[r2SCAN+U] spinel cobalt ferrite (space group Fd-3m, no. 227): shear modulus = 71 GPa, Young's modulus = 190 GPa
[r2SCAN] Sr3YFeN4 (space group P21): largest atomic moment = 2.12 μB, magnetisation = 0.00 T, lead of parallel spins over the best other order = -33 meV per magnetic atom
[PBEsol] CoPd3S (space group R-3c), (10-10) surface: work function = 5.04 eV
[r2SCAN] Sr2ZnAsN (space group P21/m): bulk modulus = 56 GPa
[r2SCAN+U] Mg2V3O8 (space group P63mc): density = 3.99 g/cm³, energy above competing phases = 53 meV/atom
[r2SCAN] ZnMoN2 (space group R3m, no. 160): density = 7.48 g/cm³, cohesive energy = 4.60 eV/atom
[r2SCAN+rVV10] Re3Se4F (space group C2/m, no. 12): density = 8.10 g/cm³, energy above competing phases = -88 meV/atom, cohesive energy = 5.25 eV/atom
[r2SCAN+rVV10] Ag2BiXeF11 (space group C2/c, no. 15): magnetic moment = 0.00 μB per atom
[r2SCAN+rVV10] CrMnAsF (space group Pmmn, no. 59): largest atomic moment = 3.96 μB, magnetisation = 0.00 T, size of the spin polarisation at Fermi level = 0.00 %, lead of parallel spins over the best other order = -207 meV per magnetic atom
[r2SCAN] orthorhombic perovskite YGaO3: shear modulus = 94 GPa, Young's modulus = 245 GPa
[r2SCAN+rVV10] Bi2SnTe5 (space group C2/m, no. 12): calculated band gap = 0.00 eV
[r2SCAN+rVV10] Cs4Cu3AuTe14Se2 (space group P1, no. 1): shear modulus = 11 GPa, Young's modulus = 27 GPa
[r2SCAN] V4MnNiIrSn (space group Pmmm): volume = 14.2 Å³ per atom
[r2SCAN] Th2NiC (space group Cmcm, no. 63): volume = 20.1 Å³ per atom
[r2SCAN] orthorhombic niobyl phosphate: formation energy = -2.70 eV per atom
[HSE06] Bi4B18SeS17 (space group P-3m1, no. 164): calculated least direct gap = 0.56 eV
[HSE06] GeTc2O6 (space group Pbcn, no. 60): largest atomic moment = 1.65 μB, magnetisation = 0.00 T, lead of parallel spins over the best other order = -113 meV per magnetic atom
[HSE06] NaAgF2 (space group P3m1): calculated least direct gap = 3.99 eV, calculated band gap with spin-orbit coupling = 3.29 eV
[r2SCAN+U] FeV(BO3)2 (space group R-3, no. 148): formation energy = -2.42 eV per atom
[r2SCAN] K4CdSbP (space group R3m, no. 160), (0001) face: surface energy = 0.16 J/m²
[r2SCAN] ScZn2Ga (space group Cm, no. 8): volume = 16.6 Å³ per atom
[r2SCAN+rVV10] FeP3N6 (space group P43212, no. 96): density = 3.55 g/cm³, energy above competing phases = -61 meV/atom, cohesive energy = 4.90 eV/atom
[r2SCAN+rVV10] Al2RhSe5 (space group P21/c, no. 14): magnetic moment = 0.00 μB per atom
[r2SCAN] BeTa2O6 (space group R32, no. 155): bulk modulus = 164 GPa